First-principles data

GeSi2Sn in #156, antimony at the tin position (SbSn) (next to 3 Ge and 1 Si), 1 of 12 replaced / r2SCAN (remark: doubtful) / energy of substitution 0.5 eV
AlSn3Zr5 in #193, lead at the aluminum position (PbAl), 1 of 4 replaced / r2SCAN+SOC / energy of substitution 0.7 eV
Sc4In3AlN8 in Pmm2, P substituting for N (site 3 of 6), 1 in 16 / mBEEF (remark: doubtful: it includes the strain energy of another functional's geometry) / energy of substitution 3.2 eV
CrO2Sn in #166, fluorine at the oxygen position (FO), 1 of 14 replaced / HSE06 / energy of substitution -0.2 eV
stannite Cu2GeS4Zn, cadmium at the germanium position (CdGe), 1 of 4 replaced / SevenNet-0 (machine-learned potential) / energy of substitution 0.5 eV
delta′-Ti2N in I41/amd, Si substituting for Ti, 1 in 20 / r2SCAN+SOC (remark: doubtful: it includes the strain energy of another functional's geometry) / energy of substitution 3.2 eV
Mg2SiO4 in Cmc21, Re substituting for Si, 1 in 6 / PBEsol / energy of substitution 5.3 eV
C2NbTa in #187, boron at the carbon position (BC) (next to 3 Nb and 2 Ta), 1 of 16 replaced / r2SCAN (remark: doubtful) / energy of substitution 0.6 eV